Computed values

r²SCAN+D4 gives FePb$_{4}$Sb$_{6}$S$_{14}$ (P2$_{1}$/c, monoclinic) (remark: in its own antiferromagnetic order) a net spin moment of 0.00 μB per atom.

B3LYP predicts that Cr$_{5}$B$_{3}$ (I4/mcm, tetragonal) has a net spin moment of 0.37 μB per atom.

vdW-DF3-opt2 predicts that Mn$_{2}$SrAs$_{2}$ (P$\bar{3}$m1, trigonal) (remark: in its own antiferromagnetic order) has a net spin moment of 0.00 μB per atom.

BEEF-vdW gives hübnerite (manganese(II) tungstate) (remark: in its own antiferromagnetic order) a net spin moment of 0.00 μB per atom.